crystal & symmetry & system & method & remark & result \\
\hline
Pd-Al compound PdAl & P213 & palladium monovacancy (VPd) & RPBE + transition-state theory with r²SCAN vibrations & the same calculation in r2SCAN missed its lab check on diffusion in compounds & log10 of the defect diffusion coefficient in cm²/s at 300 °C -16.3 \\
Si adatom on Ni-terminated δ-Ni2Si(100) & - & non-reconstructed surface, lowest-γ termination & RPBE + transition-state theory with r²SCAN vibrations & the same calculation in r2SCAN missed its lab check on pure metals' adatoms & log₁₀(D_⊥ / cm² s⁻¹) of the defect at 300 °C, perpendicular to [010] -7.7; decimal logarithm of the thickness-weighted surface mass diffusivity δD in cm³/s at 100 °C, across [010], in the stoichiometric crystal -26.2; decimal logarithm of the thickness-weighted surface mass diffusivity δD in cm³/s at 300 °C, across [010], in the stoichiometric crystal -20.3; decimal logarithm of the thickness-weighted surface mass diffusivity δD in cm³/s at 400 °C, across [010], in the stoichiometric crystal -18.7 \\
Zr2Si & I4/mcm & Si on Zr's site paired with one Zr vacancy & PBEsol + transition-state theory with r²SCAN vibrations & the same calculation in r2SCAN missed its lab check on diffusion in compounds; its lowest form is Si vacancy plus 2 × Si on Zr's site; a lower path may exist & log10 of the defect diffusivity in the basal plane in cm²/s at 300 °C -21.1 \\
the Al adatom on Al/Sc-terminated L12 Al3Sc(211) & - & ideal cut, lowest-energy termination & RPBE + transition-state theory with r²SCAN vibrations & the same calculation in r2SCAN missed its lab check on pure metals' adatoms & log₁₀(D_⊥ / cm² s⁻¹) of the defect at 300 °C, perpendicular to [01-1] -12.1; decimal logarithm of the thickness-weighted surface mass diffusivity δD in cm³/s at 100 °C, across [01-1], in the stoichiometric crystal -29.0; decimal logarithm of the thickness-weighted surface mass diffusivity δD in cm³/s at 300 °C, across [01-1], in the stoichiometric crystal -21.9; decimal logarithm of the thickness-weighted surface mass diffusivity δD in cm³/s at 400 °C, across [01-1], in the stoichiometric crystal -19.9 \\
ZrSi & Cmcm & interstitial Si & r²SCAN + transition-state theory with r²SCAN vibrations & this method missed its lab check on diffusion in compounds & log10 D_d ∥ c (defect diffusivity in cm²/s, T = 300 °C) -17.8 \\
Zr4Al3 & P6/mmm & Zr vacancy & r²SCAN + transition-state theory with r²SCAN vibrations & this method missed its lab check on diffusion in compounds; uses lower magnetic states in which it wasn't relaxed & log10 D_d ∥ c (defect diffusivity in cm²/s, T = 300 °C) -5.5 \\
RuSi (ruthenium silicide) & Pm-3m & ruthenium monovacancy (VRu) & r²SCAN + transition-state theory with r²SCAN vibrations & this method missed its lab check on diffusion in compounds & log10 of the defect diffusion coefficient in cm²/s at 300 °C -35.1 \\
the Si vacancy on Hf/Si-terminated FeB-type HfSi(001) & - & ideal cut, lowest-energy termination & RPBE + transition-state theory with r²SCAN vibrations & the same calculation in r2SCAN missed its lab check on pure metals' adatoms; this ideal face wouldn't be stable in equilibrium & log₁₀(D_⊥ / cm² s⁻¹) of the defect at 300 °C, perpendicular to [010] -23.6; decimal logarithm of the thickness-weighted surface mass diffusivity δD in cm³/s at 100 °C, across [010], in the stoichiometric crystal -63.8; decimal logarithm of the thickness-weighted surface mass diffusivity δD in cm³/s at 300 °C, across [010], in the stoichiometric crystal -44.3; decimal logarithm of the thickness-weighted surface mass diffusivity δD in cm³/s at 400 °C, across [010], in the stoichiometric crystal -38.9 \\
adsorbed Lu atom on Lu-terminated LuSi(010) (CrB structure) & - & non-reconstructed surface, lowest-γ termination & r²SCAN + transition-state theory with r²SCAN vibrations & this method missed its lab check on pure metals' adatoms; uses lower magnetic states in which it wasn't relaxed; this ideal face wouldn't be stable in equilibrium & log₁₀(D_∥ / cm² s⁻¹) of the defect at 300 °C, parallel to [001] -6.8; log₁₀ δD (surface mass transport, cm³/s, 100 °C, along [001], stoichiometric) -48.2; log₁₀ δD (surface mass transport, cm³/s, 300 °C, along [001], stoichiometric) -34.6; log₁₀ δD (surface mass transport, cm³/s, 400 °C, along [001], stoichiometric) -30.9 \\
Al2Lu & Fd-3m & interstitial Lu & r²SCAN + transition-state theory with r²SCAN vibrations & this method missed its lab check on diffusion in compounds; its lowest form is Lu on Al's site plus Al interstitial; a lower path may exist & log10 of the defect diffusion coefficient in cm²/s at 300 °C -16.4 \\
Al-Sc compound Al2Sc & Fd-3m & complex of one Al atom on an Sc site and one Sc vacancy & PBEsol + transition-state theory with r²SCAN vibrations & the same calculation in r2SCAN missed its lab check on diffusion in compounds & log10 of the defect diffusion coefficient in cm²/s at 300 °C -12.3 \\
Cu-Al compound Cu2Al3 & P-3m1 & aluminum self-interstitial (Al_i) & PBEsol + transition-state theory with r²SCAN vibrations & the same calculation in r2SCAN missed its lab check on diffusion in compounds & log10 of the defect diffusivity in the basal plane in cm²/s at 300 °C -6.0 \\
Al3Zr & Pm-3m & interstitial Zr & PBEsol + transition-state theory with r²SCAN vibrations & the same calculation in r2SCAN missed its lab check on diffusion in compounds & log10 of the defect diffusion coefficient in cm²/s at 300 °C -17.4 \\
Al5Mo & R-3c & interstitial Al & r²SCAN + transition-state theory with r²SCAN vibrations & this method missed its lab check on diffusion in compounds; a lower path may exist & log10 D_d ∥ c (defect diffusivity in cm²/s, T = 300 °C) -6.2 \\
Al vacancy on Al-terminated fluorite PtAl2(111) & - & non-reconstructed surface, lowest-γ termination & r²SCAN + transition-state theory with r²SCAN vibrations & this method missed its lab check on pure metals' adatoms & log10 of the defect diffusion coefficient in cm²/s at 300 °C -10.6; log10 of the surface mass-transport diffusivity δD (cm³/s) at 100 °C, stoichiometric crystal -37.6; log10 of the surface mass-transport diffusivity δD (cm³/s) at 300 °C, stoichiometric crystal -27.6; log10 of the surface mass-transport diffusivity δD (cm³/s) at 400 °C, stoichiometric crystal -24.8 \\
NbSi2 (niobium silicide) & P6222 & V_NbV_Si & RPBE + transition-state theory with r²SCAN vibrations & the same calculation in r2SCAN missed its lab check on diffusion in compounds; a lower path may exist & log10 D_d ∥ c (defect diffusivity in cm²/s, T = 300 °C) -22.0 \\